crystal; space group; system; functional; remark; result; experimental value
orthorhombic NaHF₂; Pnnm; neutral fluorine monovacancy, 32-atom cell, from the pure elements; GGA-PBEsol; -; energy of formation 6.45 eV; -
triclinic BaBi₂F₁₂; P1̄; -; SevenNet-l3i5+D3(BJ) (machine-learned potential); -; lowest optical phonon frequency at Γ (imaginary shown as negative) 43.20 cm^-1; -
triclinic Ag₅In₂Sn₂; P1̄; (010)-oriented surface, 10.1 Å film; HISS; doubtful; density of states N(E) averaged over approximately EF ± 0.2 eV 0.267 states/eV per atom; -
tetragonal Mg₂LaPt₂; I4/mmm; (100)-oriented surface, 4.1 Å film; DFT-LDA; -; WF 3.64 eV; -
tetragonal Ir₅Co₄; I4/mmm; neutral nitrogen interstitial defect, 27-atom cell; r²SCAN; not the ground state; "density of states N(E) averaged over approximately EF ± 0.4 eV 1.078 states/eV per atom; spin polarisation near the Fermi level -14.23 %; total spin magnetic moment of the cell 25.91 μ_B; largest local spin magnetic moment μ_spin 2.024 μ_B"; -
tetragonal PdCuIn₄; P4/mmm; -; GGA-PBEsol; -; "stiffness matrix element C11 121.3 GPa; stiffness matrix element C12 54.50 GPa; stiffness matrix element C13 58.84 GPa; stiffness matrix element C33 134.0 GPa; stiffness matrix element C44 32.47 GPa"; -
orthorhombic MgCdZnTe₃; Imm2; (010)-oriented surface, 11.2 Å film; optB86b-vdW; -; VBM depth below vacuum 5.49 eV; -
hexagonal SrBi₂O₆; P6₃/mcm; -; HISS; -; computed Eg (direct) 3.494 eV; -
monoclinic Hf₈CN₅; Cm; -; r²SCAN; -; density of states N(E) averaged over approximately EF ± 0.4 eV 0.449 states/eV per atom; -
Mg₂Ru₂Sn; -; slab cut parallel to the (100) plane, about 10 Å thick (on the ordered crystal's own axes), with Ag for the outermost Mg; GGA-PBEsol; -; "average nearest-neighbour interatomic distance 2.557 Å; geometric thickness (center to center of the outermost atoms) 8.196 Å; distance from a substituted site to the nearest host atom in the film 2.733 Å"; -
HfTiSe4; Imma; (110) surface, 5.2 Å film; GAM; -; VBM depth below vacuum 5.43 eV; -
MgY2AlN; P4/mmm; neutral Mg vacancy, 30-atom cell, from the pure elements; MACE-MPA-0 (machine-learned potential); -; energy of formation 1.89 eV; -
Ni2Ge3O8; C2/m; (100) surface, 4.7 Å film; GGA-PBEsol; -; magnetic moment per atom 0.31 Bohr magnetons per atom; -
triclinic Mg₁₀LaPd₂; P1̄; neutral magnesium monovacancy (10-fold site), 26-atom cell; HSE; -; density of states N(E) averaged over approximately EF ± 0.4 eV 0.461 states/eV per atom; -
Hf6PdIn2; P-62m; neutral In-on-Hf antisite (13-fold site), 27-atom cell; DFT-LDA; -; density of states N(E) averaged over approximately EF ± 0.4 eV 0.875 states/eV per atom; -
Zn2CrAl3O8; R-3m; Co substituting for Cr, 1 in 4; PBEsol+DMFT; -; "maximum long-time d-shell magnetic moment in the paramagnetic phase 3.751 μ_B; maximum instantaneous local moment of a d shell 3.780 μ_B"; -
monoclinic Ca₂SiO₄; C2/c; (001)-oriented surface, 8.9 Å film; HSE; -; VBM depth below vacuum 7.52 eV; -
triclinic AgC₂N₂H₄S; P1̄; neutral hydrogen monovacancy (site 1 of 4), 60-atom cell; HISS; -; "computed widest band gap in the vicinity of the Fermi level 2.445 eV; computed electronic gap between occupied and empty levels 2.426 eV; total spin magnetic moment of the cell 1 μ_B; largest local spin magnetic moment μ_spin 0.295 μ_B"; -
monoclinic Fe₄Pt₃Pd₂; C2/m; (100)-oriented surface, 8.0 Å film; GGA-PBEsol; -; magnetic moment per atom 1.58 Bohr magnetons per atom; -
triclinic BaCu₂Sb₂Se₆; P1̄; bromine-on-selenium substitution (next to 1 Cu and 2 Sb), 1 in 18; GGA-PBEsol; -; "computed electronic gap between occupied and empty levels 0.000 eV; computed widest band gap in the vicinity of the Fermi level 0.344 eV"; -
orthorhombic Mg₂InBi; Pmmn; (100)-oriented surface, 10.6 Å film; DFT-LDA; doubtful: the cells may differ in a second way, such as a distortion that only some of them made, so their differences needn't come from the stated change; density of states N(E) averaged over approximately EF ± 0.2 eV 0.412 states/eV per atom; -
orthorhombic FePtCu; Imm2; neutral copper monovacancy, 27-atom cell; r²SCAN; -; "mean outward relaxation of the nearest neighbours around the defect -0.025 Å; maximum atomic displacement in the host lattice 0.062 Å"; -
Zr2FeSi2; P4/mbm; -; r²SCAN; -; "a 6.180 Å; length of lattice vector c 4.168 Å; calculated density 6.143 g/cm³; average nearest-neighbour interatomic distance 2.494 Å; shortest interatomic distance 2.390 Å"; -
hexagonal YCuP; P6̄m2; (112̄0)-oriented surface, 5.8 Å film; DFT-LDA; doubtful: it includes the strain energy of another functional's geometry; surface formation energy 1.78 J/m2; -
Ca2Mg3Ag; P63/mmc; (10-10) surface, 5.3 Å film; HSE; doubtful: it includes the strain energy of another functional's geometry; surface formation energy 0.66 J/m2; -
orthorhombic NiBi₃; Pnma; (010)-oriented surface, 4.1 Å film; GGA-PBEsol; -; "average nearest-neighbour interatomic distance 2.627 Å; vertical distance between the film's topmost and bottommost nuclei 3.341 Å; shortest interatomic distance 2.577 Å"; -
monoclinic VB; P2₁/m; -; r²SCAN; -; "a 3.034 Å; b-axis length 2.959 Å; length of lattice vector c 4.283 Å; calculated density 5.703 g/cm³; average nearest-neighbour interatomic distance 2.007 Å; V–neighbour distance averaged over the 7 closest atoms 2.251 Å"; VB (Cmcm): density 5.6 g/cm³
SnSi3CGe3; R3m; (11-20) surface, 7.6 Å film; DFT-LDA; -; density of states N(E) averaged over approximately EF ± 0.2 eV 0.217 states/eV per atom; -
cubic Sr₈N₄O; F4̄3m; (001)-oriented surface, 10.8 Å film; HSE; doubtful: it includes the strain energy of another functional's geometry; surface formation energy 0.46 J/m2; -
tetragonal Sc₄Ru₃In; P4/mmm; zirconium-on-scandium substitution, 1 in 16; r²SCAN; -; substitution energy -0.08 eV; -
rhombohedral TiVWFe₉; R3m; -; MS-B86bl; doubtful: it includes the strain energy of another functional's geometry; E_f 0.09 eV atom⁻¹; -
β-Na₂ThF₆; -; -; GGA-PBEsol; -; E_f -3.55 eV atom⁻¹; -